Computed values

| formula | system | theory | remark | E$_{TS}$ − [E(neutral passivated site) + E(NH$_3$, gas)] [eV] |
|---|---|---|---|---|
| a Si dangling bond (backed by two C and one N) near the interface of nitrided SiO2 on 4H-SiC(11-20) | 0.6 Å into the 4H-SiC from interface 1, total charge 0, reaction: Si-H + NH3 → Si-NH2 + H2 | r2SCAN+rVV10 | one path at one site in one model; the bonds that change differ from those named; not checked against measurements | 1.29 |